DFT results

[HSE06 on r2SCAN+rVV10 geometries] free-standing (010) slab of polar orthorhombic (Pca21) ZrO₂ with 6 cation layers, biaxially strained by +3%, bare surfaces, polar axis [001] (remark: not checked against measurements; it may have no barrier to the lower form; only metastable): surface energy per unit area (mean of both faces, relative to the equally strained crystal) = 1.61 J m⁻², total energy referenced to the zero-strain bulk monoclinic phase (space group P21/c) = 608.4 meV per cation, size of the vacuum-level shift from one face to the other = 0.00 eV
[r2SCAN on r2SCAN+rVV10 geometries] substrate-free Hf₀.₅Zr₀.₅O₂ film 5 cation layers thick, cut parallel to the (211) plane of the antipolar Pbca crystal, 4 H₂O adsorbed on each side of the slab per 90 Å² cell, Hf and Zr on alternating planes, indexed to a 10.0 × 5.2 × 5.1 Å bulk cell (remark: the same calculation in r2SCAN+rVV10 missed its lab check): surface energy per unit area (mean of both faces, relative to the crystal and free H2O at 0 K) = 0.34 J m⁻², binding energy per adsorbed H₂O relative to the pristine film (negative for favorable binding) = -1.355 eV